Task: estimate the r2SCAN+rVV10 result for the reaction H(surface) + 1/2 Cl2(g) → Cl(surface) + 1/2 H2(g) on Ge(111), with one H on each top Ge atom, after replacing 2.4 H per nm² by Cl (1.25 nm² cell) (remark: this method missed its lab check on metals).
Answer: mean ΔE_rxn from zero up to this coverage -1.69 eV

Q: What does rev-vdW-DF2//r2SCAN+rVV10 give for the reaction 1/2 S2(g) → S(surface) on 4H-SiC(11-20), clean before adsorbing 14.9 S nm⁻² (1.07 nm² cell) (remark: r2SCAN+rVV10 missed its lab check on metals; a rebuilt layer, which a real surface needn't reach)?
A: The mean ΔE_rxn from zero up to this coverage is -1.39 eV and the incremental reaction energy, averaged from 7.5 per nm² up to this coverage is -0.53 eV.

Task: estimate the RPBE//r2SCAN+rVV10 result for the reaction NH3(g) → N(surface) + 3/2 H2(g) on Si(100) slab with N surface coverage of 3.4 atoms per square nanometre, built from the bare p(2×2) surface with buckled dimers (1.18 nm² cell) (remark: r2SCAN+rVV10 missed its lab check on metals; a rebuilt layer, which a real surface needn't reach).
Answer: mean ΔE_rxn from zero up to this coverage -0.03 eV